According to MS2, AlBaGa2Si [I4mm, tetragonal] has a density of states within about 0.4 eV of the Fermi energy of 0.275 states/eV per atom.
At the PBEsol level, InK3Nb2O8 [P-3m1, trigonal] (remark: without LO-TO splitting) shows an ω_max(Γ) of 888 1/cm.
At the PBEsol level, Cu2LaO4Sc [P-3m1, trigonal] shows a Voigt–Reuss–Hill shear modulus of 26.06 GPa, a modulus of elasticity (Hill average) of 72.88 GPa, a c11 of 152.4 GPa, a c12 of 78.76 GPa and a c13 of 98.35 GPa.
At the HSE03 level, In2GeS [R-3m] shows a lowest Γ-point phonon frequency excluding acoustic modes (imaginary reported as negative) of 79.76 1/cm.